Calculated properties

Compound, Symmetry, Case, Functional, Result, experimental value
HfZrB2O, R3m, -, DFT-r2SCAN, net moment 0.00 μB/atom, -
LiIrPtIn4, P4/mmm, -, DFT-PBEsol, phonon-limited resistivity at 300 K 9.3 μΩ cm, -
LiCuMgTe2, P3m1, -, DFT-PBE, energy of formation -0.60 eV/atom, -
LiNi2Ga3, Immm, -, "a learned potential, quasi-harmonic to first order, on a structure that the potential relaxed and DFT didn't", mean linear thermal expansion at 300 K by a learned potential 20.8 10⁻⁶/K; mean Grüneisen parameter at 300 K by a learned potential 2.26; thermal pressure coefficient at 300 K by a learned potential 6.87 MPa/K; thermal expansion along a at 300 K by a learned potential 26.6 10⁻⁶/K; thermal expansion along b at 300 K by a learned potential 26.2 10⁻⁶/K; thermal expansion along c at 300 K by a learned potential 9.7 10⁻⁶/K, -
Au2LaSi2, I4/mmm, -, r2SCAN+rVV10, density 10.10 g/cm³; energy above competing phases -40 meV/atom; cohesive energy 5.00 eV/atom; states at Fermi level 0.26 per eV per atom, -
Rb6Te2O3F2, Cm, -, DFT-r2SCAN, calculated Kane energy of the transition across the least direct gap 0.38 eV, -
VSiB, Pnma, -, DFT-r2SCAN, net moment 0.00 μB/atom, -
orthorhombic lanthanum yttrium oxide, Pnma, -, DFT-r2SCAN, density 6.00 g/cm³; energy above competing phases 16 meV/atom; cohesive energy 7.08 eV/atom, -
Cs2HBr3Cl2, C2/m, -, DFT-r2SCAN, energy of formation -1.25 eV/atom, -
Sn2Cu4Sr, I4/mcm, element: Sn, "PET-MAD, harmonic, on a structure that the potential relaxed and DFT didn't", root-mean-square displacement of Sn along one axis at 298 K by a learned potential 0.093 Å, -
cristobalite-type BPO4, I-4, wavelength: 532, "crystal optics for second-harmonic generation (r2SCAN's bands, shifted to HSE06's gap)", birefringence at 532 nm 0.006, size of the birefringence 0.0052 (at 1014 nm)
Li3In, Fm-3m, -, DFT-r2SCAN, energy of formation -0.29 eV/atom, -
PdMg2Li, Fm-3m, -, DFT-r2SCAN, density 4.01 g/cm³; energy above competing phases -26 meV/atom; cohesive energy 2.73 eV/atom; states at Fermi level 0.37 per eV per atom, -
Tc4AcGe2, Cmmm, -, linear response in PBEsol, electron-phonon coupling λ 0.47, -
AgCs3O, Pm-3m, -, DFT-r2SCAN, net moment 0.00 μB/atom, -
Ta2SrS4, Imm2, -, DFT-r2SCAN, volume 21.1 Å³/atom, -